DFT results

compound  space group  case  theory  smallest-magnitude principal value of the ¹⁴N hyperfine tensor [MHz]  ¹⁴N HFC principal value Aii (second largest in magnitude) [MHz]  ¹⁴N HFC tensor principal value of greatest magnitude [MHz]  core-polarization correction to the ¹⁴N Fermi-contact hyperfine coupling [MHz]
beta-silicon nitride  P6₃/m  Va_{Si} center, charge -3, spin 1/2, about Cs symmetry, nucleus: N with 2 Si at 1.66 Å, 2.64 Å from the atom with the most spin  HSE06  34.4  34.7  54.7  -6.01